Computed values

Task: estimate the PBEsol result for Co3RuLa2(10-10) surface (P63/mmc) (film thickness 4.4 Å).
Answer: total magnetic moment per atom 0.70 μ_B/atom

Task: estimate the r2SCAN result for uranium nitride chloride(100) surface (P4/nmm) (film thickness 11.4 Å).
Answer: total magnetic moment per atom 0.67 μ_B/atom

Task: estimate the LDA result for the (0001) surface of Fe2Co3 (R-3m) (4.0 Å film).
Answer: total magnetic moment per atom 2.11 μ_B/atom

Task: estimate the r2SCAN+rVV10 result for D019 PtCo3(0001) surface (film thickness 8.2 Å).
Answer: total magnetic moment per atom 1.56 μ_B/atom

Q: What does HSE06 give for Ir2Fe(100) surface (C2/m) (film thickness 18.6 Å) (remark: not the ground state)?
A: The total magnetic moment per atom is 1.31 μ_B/atom.

Task: estimate the BEEF-vdW result for Ni5Cr (Amm2) (remark: doubtful).
Answer: total magnetic moment per atom 0.23 μ_B/atom

Task: estimate the r2SCAN result for Ni5Pd2Co(001) surface (Immm) (film thickness 15.0 Å).
Answer: total magnetic moment per atom 0.79 μ_B/atom

Q: What does r2SCAN give for Sn6Ru5Fe (C2/m)?
A: The total magnetic moment per atom is 0.46 μ_B/atom.

Q: What does PBEsol give for Fe4VS4 (I4/m)?
A: The total magnetic moment per atom is 0.39 μ_B/atom.

Task: estimate the PBEsol result for orthorhombic CoMnGe.
Answer: total magnetic moment per atom 1.20 μ_B/atom
As measured, it has a saturation moment per atom of 1.29 μB (TiNiSi type).

Task: estimate the HSE06 result for Ni4Co (I4/m).
Answer: total magnetic moment per atom 1.07 μ_B/atom

Task: estimate the PBEsol+SOC result for the (010) surface of Zr6FeCo5 (Cmmm) (6.7 Å film).
Answer: total magnetic moment per atom 0.08 μ_B/atom

Q: What does LDA give for Al3IrFe2 (P4/mmm)?
A: The total magnetic moment per atom is 0.19 μ_B/atom.

Task: estimate the r2SCAN+rVV10 result for the (110) surface of VMnAl2 (F-43m) (8.3 Å film) (remark: doubtful).
Answer: total magnetic moment per atom 0.24 μ_B/atom

Task: estimate the PBEsol result for full-Heusler AlCo2Mn.
Answer: total magnetic moment per atom 1.00 μ_B/atom
Experimentally, AlCo2Mn (Fm-3m) has a saturation moment per atom of 1 μB.

Q: What does r2SCAN give for PrBa2SbO6 (R-3)?
A: The total magnetic moment per atom is 0.20 μ_B/atom.